SnMg2GeP4 [I-4] by DFT-r2SCAN => ΔHf -0.4 eV atom⁻¹
Ba3As4(101) surface [Fdd2], top layer 2 As, then 3 Ba, from the bulk band edges by DFT-HSE06 => VBM depth below vacuum 3.9 eV
FeCaOSe(110) surface [Cmc21], top layer O, then Fe, from the bulk band edges by DFT-r2SCAN => VBM depth below vacuum 4.6 eV
MgCu4Sn [F-43m], neutral Cu vacancy, Cu-rich by DFT-r2SCAN => formation enthalpy 1.2 eV
Co6HfGe6(10-11) surface [P6/mmm], top layer half a plane of Hf, then Ge by DFT-r2SCAN => perpendicular relaxation of the outermost hafnium atoms away from the slab's central plane -0.36 angstrom
Be2SeS(103) surface [I-42d], top layer half a plane of Be, then S, from the bulk band edges by DFT-HSE06 => EA 3.2 eV
strontium chlorite [Ccce] by r2SCAN+rVV10 => energy per unit area required to peel a layer from the bulk 20.1 meV Å⁻², E_exf 50 meV/atom, depth of the monolayer valence band maximum below the vacuum level 5.02 eV, χ (monolayer) 1.67 eV
alpha-manganese arsenide(10-12) surface, top layer As, then 2 Mn by DFT-r2SCAN => γ_surf 0.8 J/m^2
HfI4 [C2/c], Ho on Hf's site by r2SCAN+rVV10 with HSE06 band edges (remark: further charges may be stable; 4f levels left out) => (0/-) charge transition level above the VBM 1.12 eV, (0/-) charge transition level below the CBM 1.74 eV
red zinc diphosphide, hydrogen interstitial defect, under the most favorable growth conditions for the defect by r2SCAN with HSE06 band edges => defect formation energy E^f for a mid-gap Fermi level 1.62 eV
SnMgCu2Te4 [I-42m], substitutional lithium on the magnesium site by DFT-HSE06 => (0/-) charge transition level above the VBM 0.06 eV, (0/-) charge transition level below the CBM 0.88 eV
grossite (calcium dialuminate), substitutional magnesium on the aluminum site, 8f site at (0.12, 0.44, 0.74) by r2SCAN with HSE06 band edges (remark: further charges may be stable) => zero-phonon line (ZPL) for electron capture at q = 0 3.95 eV, lattice relaxation energy for electron capture by the 0 charge state 1.64 eV, average phonon energy ⟨ħω⟩ for electron trapping at a defect of charge 0 66 meV, HR factor S, lower limit (e⁻ capture, charge state 0) 25.0, classical barrier for electron capture by multiphonon emission at a center of charge 0 0.82 eV, photoluminescence peak energy for radiative recombination of a conduction-band electron with the defect in charge state 0 2.32 eV
Zr2ScN2(001) surface [Immm], top layer Sc, then N by DFT-r2SCAN => work function φ 3.0 eV
MgBa2B2S6(20-1) surface [C2/m], top layer S, then B by DFT-r2SCAN => γ_surf 0.6 J/m^2
BaHfTe3 [Pnma], (101) surface, ending in half a plane of Te over Ba, from the bulk band edges by r2SCAN+rVV10 => VBM depth below vacuum 4.6 eV
double perovskite strontium yttrium tantalate(10-1) surface, top layer O, then O and O, from the bulk band edges by DFT-r2SCAN => EA 1.7 eV
Bi2Ir(100) surface [P21/c], top layer Bi, then Ir by r2SCAN+rVV10 => direction-averaged surface stress (tensile positive) 0.5 N/m
TaBa2N3(001) surface [C2/c], top layer N, then Ba by DFT-r2SCAN => γ_surf 0.8 J/m^2
BaBiBS4 [C2/m], N on S's site, site 8j at 0.14 0.25 0.57, in the growth that favours it most by r2SCAN with HSE06 band edges (remark: further charges may be stable) => E_f(q = +1, EF = E_VBM) 2.40 eV, E_f(q = 0, EF = E_VBM) 3.27 eV, E_f(q = -1, EF = E_VBM) 4.07 eV
Ba2AgSb [Fm-3m], O on Sb's site by DFT-HSE06 => (+/0) charge transition level above the VBM 0.28 eV, (+/0) charge transition level below the CBM 0.20 eV
La5Si3(101) surface [I4/mcm], top layer half a plane of La, then La and Si by DFT-r2SCAN => work function φ 2.5 eV
iron chromium sulfide(100) surface [C2/m], top layer Cr, then 2 S by DFT-r2SCAN => direction-averaged surface stress (tensile positive) -0.6 N/m
Rh2LaGe2(101) surface [I4/mmm], top layer La, then Rh by DFT-r2SCAN => work function φ 2.2 eV
zinc diarsenide [P43212], substitutional tellurium on the arsenic site, Wyckoff site 8b, x = 0.0, y = 0.98, z = 0.87 by r2SCAN with HSE06 band edges (remark: further charges may be stable) => number of unpaired electrons per defect of charge +1 0.00, number of unpaired electrons per defect of charge 0 1